trigonal Ga₂Fe₂Te₅ in P3̄m1, No. 164 by rVV10 (remark: not the ground state) → net magnetic moment 0.6 μB per atom
cubic Ag₂YAl in Fm3̄m, No. 225 by HSE03 → calculated band gap 0.0 eV
orthorhombic CuLiSr₂P₂ in Pmm2, No. 25 by SCAN+rVV10 (remark: doubtful: it includes the strain energy of another functional's geometry) → formation energy -1.0 eV per atom
orthorhombic Ru₂FeNb₃Ti₆ in Cmmm, No. 65, -1.5% axial strain in the [100] direction by HSE06 → density of states within about 0.4 eV of the Fermi level 0.572 states/eV per atom, energy relative to the unstrained cell 1.159 meV/atom, uniaxial stress, positive in tension -2.095 GPa
tetragonal Ga₄AgPd₃Ca₂ in P4̄m2, No. 115, biaxial ε∥ = -0.5%, (001) plane by r²SCAN → density of states within about 0.2 eV of the Fermi level 0.487 states/eV per atom, mean in-plane stress, positive in tension -0.251 GPa
tetragonal nickel dioxide (NiO₂) in I4₁/amd, No. 141 by HSE06 (remark: doubtful: it includes the strain energy of another functional's geometry) → energy relative to the P-3m1 structure 300.6 meV/atom
ferroelectric lithium tantalate in R3c, No. 161, +2% [11̄00] uniaxial strain, lateral dimensions fixed by PBEsol → energy relative to the unstrained cell 2.617 meV/atom, uniaxial stress, positive in tension 4.425 GPa
Zn4AtI7 in Cm by rVV10 (remark: doubtful) → mean electron effective mass 0.36 electron masses
hexagonal vanadium monoselenide (VSe) in P6₃/mmc, No. 194, biaxial ε∥ = -2.4%, (101̄0) plane by HISS (remark: not the ground state) → largest spin moment on one atom 2.734 μB
rhombohedral SrBaPBr in R3m, No. 160 by PBEsol → bulk modulus 31 GPa
hexagonal Ga₄SbN₃ in P6₃mc, No. 186 by GFN1-xTB (tight binding) → bulk modulus 78 GPa
monoclinic Ni₂FeTe₄ in C2/m, No. 12, biaxial ε∥ = +0.5%, (100) plane by PBEsol → volume 19 Å³ per atom